{"formula": "Ge dangling bond bonded to two Si atoms and one Ge atom near the interface between SiO2 and fully relaxed Si0.5Ge0.5(001)", "case": "0.5 Å into the Si0.5Ge0.5 from interface 2, total charge 0, reaction: Ge• + HF → Ge-F + H", "xc": "LC-ωPBE", "remark": "one path at one site in one model; the released atom ends up bonded, not free; not checked against measurements", "forward barrier [eV]": 1.30, "reverse barrier [eV]": 1.33, "reaction energy (final less initial state) [eV]": -0.03}
{"formula": "an O vacancy near the interface of orthorhombic HfO2(100) on amorphous SiO2", "case": "0.3 Å into the orthorhombic HfO2 from interface 1, total charge 0, reaction: the O vacancy + H2 → 2 H on its cations", "xc": "r²SCAN+rVV10", "remark": "one path at one site in one model; the bonds that change differ from those named; not checked against measurements", "forward barrier [eV]": 1.33, "reverse barrier [eV]": 1.83, "reaction energy (final less initial state) [eV]": -0.50}
{"formula": "O vacancy near the interface of SiO2 on the polar faces of 4H-SiC", "case": "5.2 Å into the amorphous SiO2 from interface 1, the Si face, (0001), of 4H-SiC against SiO2, total charge 0, reaction: Si-Si + NH3 → Si-NH2 + H-Si", "xc": "r²SCAN+rVV10", "remark": "one path at one site in one model; an end point may not be fully relaxed; more than one step, with one saddle converged; the path dips below its start; the reactants have a lower arrangement; not checked against measurements", "forward barrier [eV]": 0.72}